Simulation summary

polar orthorhombic (Pca21) ZrO2 with Ce on 3.12% of the cation sites, stress-free, one quasi-random Zr31CeO64 cell, uniform polarization reversal with oxygen crossing the cation planes, through Pbcm | r²SCAN+rVV10 (remark: not checked against measurements) | switching barrier: 128.7 meV per formula unit | energy of the reversed state relative to the start, with the dopants left in place: -0.1 meV per formula unit | spontaneous polarization (half the charge switched along c): 67.2 μC/cm²
polar o-ZrO2 with 6.25% of the cations replaced by Y and 1.56% of the O sites left vacant as compensation, (111) film with εxx = εyy = +1% in the film plane, one Zr30Y2O63 SQS supercell, all polar units switched together via the tetragonal phase | PBEsol (remark: not checked against measurements) | switching barrier: 27.7 meV per formula unit | energy of the reversed state relative to the start, with the dopants left in place: 11.7 meV per formula unit | spontaneous polarization (half the charge switched along c): 46.5 μC/cm²
polar o-Hf0.5Zr0.5O2 with 6.25% of the cations replaced by Cd and 3.12% of the O sites left vacant as compensation, zero stress, single Hf15Zr15Cd2O62 SQS, homogeneous polarization switching via Pbcm, O ions crossing the cation planes | LDA (remark: not checked against measurements) | switching barrier: 141.3 meV per formula unit | energy of the reversed state relative to the start, with the dopants left in place: 1.3 meV per formula unit | spontaneous polarization (half the charge switched along c): 63.0 μC/cm²
polar orthorhombic (Pca21) ZrO2 with Y on 3.12% of the cation sites, Ga on 3.12% of the cation sites and compensating vacancies on 1.56% of the O sites, stress-free, one quasi-random Zr30YGaO63 cell, uniform polarization reversal with oxygen crossing the cation planes, through Pbcm | HSE06 on r²SCAN+rVV10 geometries (remark: not checked against measurements) | switching barrier: 150.5 meV per formula unit
polar orthorhombic (Pca21) HfO2 with C on 6.25% of the cation sites, stress-free, one quasi-random Hf30C2O64 cell, uniform polarization reversal with oxygen crossing the cation planes, through Pbcm | r²SCAN (remark: not checked against measurements) | switching barrier: 260.7 meV per formula unit | energy of the reversed state relative to the start, with the dopants left in place: 0.0 meV per formula unit | spontaneous polarization (half the charge switched along c): 72.7 μC/cm²
polar o-Hf0.5Zr0.5O2 with 6.25% of the cations replaced by Sr and 3.12% of the O sites left vacant as compensation, fully relaxed at zero stress, one Hf15Zr15Sr2O62 special quasirandom structure, uniform switching path that exchanges the polar and spacer layers | PBEsol (remark: not checked against measurements) | switching barrier: 53.5 meV per formula unit | energy of the reversed state relative to the start, with the dopants left in place: 51.3 meV per formula unit | spontaneous polarization (half the charge switched along c): 42.6 μC/cm²
wurtzite Al0.67Sc0.33N with Ga on 25% of the cation sites, stress-free, one quasi-random Al20Sc16Ga12N48 cell, lowest unconstrained path found for polarization reversal in 48 formula units | r²SCAN (remark: not checked against measurements) | switching barrier: 68.0 meV per formula unit
wurtzite Al0.75Sc0.25N alloyed with Y at 8.33% of the cation sites, (0001) film, in-plane biaxial strain +1%, a single quasi-random Al32Sc12Y4N48 configuration, best (lowest) unconstrained path found for reversing P in 48 f.u. | PBEsol (remark: not checked against measurements) | switching barrier: 56.0 meV per formula unit